Simulation summary

| compound | functional | remark | result |
|---|---|---|---|
| film of IrSn2 on AlGaAs2 (001) | r²SCAN with HSE06 band edges | this method failed its lab check | φ_Bn 1.00 eV; φ_Bp 0.74 eV |
| film of WIr3 on ZnSe (110) | r²SCAN with HSE06 band edges | this method failed its lab check | φ_Bn 0.41 eV; φ_Bp 1.88 eV |
| P63/mmc LiO(0001) on P42/mnm MgF2(101) | r²SCAN+rVV10 | - | work of separation 0.54 J/m²; closest atomic contact across the interface 1.82 Å; potential step due to the interface dipole -2.09 eV |
| Ga0.75Al0.25N/Ga0.875Al0.125N heterostructure grown on AlN(0001) | HSE06 + spin-orbit coupling | - | conduction-band edge of the second layer above that of the first layer -0.153 eV; calculated bandgap of the first layer 3.856 eV; calculated bandgap of the second layer 3.584 eV |
| 1L GaSe/Td-MoTe2 interface | r²SCAN+rVV10 | - | unrelaxed work of adhesion 0.229 J/m²; interface distance d 3.554 Å; contact work function 4.555 eV; E_vac(with sheet) − E_vac(without sheet) 0.008 eV |
| orthorhombic CaZrO3 (001) covered by orthorhombic Sb2Se3 (100) | r²SCAN+rVV10 with HSE06 band edges | - | valence-band edge of the film above that of the substrate 1.94 eV; conduction-band edge of the film above that of the substrate -2.36 eV |
| tetragonal K2HgO2 (001) covered by tetragonal SrWO4 (001) | r²SCAN+rVV10 with HSE06 band edges | - | valence-band edge of the film above that of the substrate -2.21 eV; conduction-band edge of the film above that of the substrate 0.45 eV |
| Pm-3m NiAl(110) on R3m BaTiO3(11-20) | r²SCAN+rVV10 | this method failed a lab check: work of separation | work of separation 1.31 J/m² |
| film of B2 YAg (100) on perovskite PrScO3 (101) | r²SCAN+rVV10 | - | closest atomic contact across the interface 2.15 Å; potential step due to the interface dipole 1.76 eV |
| film of α-Pt2Si (100) on tetragonal AgIn5Se8 (001) | r²SCAN+rVV10 | - | closest atomic contact across the interface 2.68 Å; potential step due to the interface dipole 0.53 eV |
| crystalline MoRu on amorphous ZrO2 | r²SCAN with HSE06 band edges | a learned potential made the glass; doubtful | φ_Bp 3.732 eV |
| BaTi0.5Sn0.5O3/LaInO3 heterostructure grown on BaTi0.5Sn0.5O3(001) | a dielectric-dependent hybrid + spin-orbit coupling | this method failed a lab check: barrier for electrons | conduction-band edge of the second layer above that of the first layer 0.503 eV |
| tetragonal ZrO2 (100) covered by cubic HfPdSn (110) | r²SCAN+rVV10 with HSE06 band edges | - | valence-band edge of the film above that of the substrate 4.06 eV; conduction-band edge of the film above that of the substrate -1.06 eV |
| Bi3Ti on amorphous Al2O3 | r²SCAN | a learned potential made the glass | work function of the separated electrode 4.138 eV; unrelaxed W_sep 0.223 J/m² |
| film of monoclinic Ni3Sn4 (20-1) on orthorhombic YCuS2 (001) | r²SCAN+rVV10 | this method failed a lab check: work of separation | work of separation 0.72 J/m² |
| amorphous ZrO2 with a Ru3Be overlayer | r²SCAN | a learned potential made the glass | work function of the separated electrode 4.445 eV; unrelaxed W_sep 2.422 J/m² |